With DFT (r2SCAN), we obtain for Al substituting for Si at the coincidence interface of Si-terminated NiSi2(111) with Si-terminated 3C-SiC(111) (most stable site, one solute atom per 1.13 nm², matched at 9:13 surface cells, rotated by 13.9°, SiC strained by 2.9% and 2.9%) (remark: an idealized interface, with no sites tried inside the SiC) a closest Al-Ni separation at the solute atom of 2.38 angstrom, a closest Al-Si separation at the solute atom of 2.68 angstrom, a net Bader charge of the Al solute of 2.17 e and a V_Vor(Al solute) of 14.3 Å3.